Simulation summary

Crystal; Symmetry; Theory; Remark; ΔH_mix relative to AlPSe₃ (C2/m) and AlPS₃ (C2/m) [meV atom⁻¹]
Al₂P₂Se₅S; Cm; MN15; doubtful: it includes the strain energy of another functional's geometry; 37.94